Calculated properties

Q: What does DD-r²SCAN give for interstitial hydrogen next to a native oxygen interstitial in beta-gallium sesquioxide (in its lowest form at each charge) (remark: not checked against measurements)?
A: The charge-state -1 relaxation volume, Fermi level pinned to the valence band edge is 15.5 Å³, the Ω_rel for q = -1 with E_F at the conduction-band minimum is 8.3 Å³, the sensitivity of the defect formation energy to biaxial tensile strain in the (001) plane, charge state -1, electron chemical potential at the VBM is -300 meV/% and the dE_f/dε (uniaxial stress ∥ [100], tensile ε > 0, q = -1, E_F = E_VBM) is -74 meV/%.

Task: estimate the r²SCAN ΔSCF result for phosphorus substituting for silicon next to a nitrogen-site vacancy in beta-trisilicon tetranitride in P63/m, No. 176 (charge +2, on the N site with 3 Si at 1.73 to 1.74 Å, atom: Si with 3 N at 1.70 to 1.73 Å, 1.8 Å from the defect) (remark: such values missed their lab check; the frozen core may make Si's shifts 10 to 20% too large).
Answer: initial-state component of the silicon 2p XPS chemical shift, referenced to the defect-free host 1.56 eV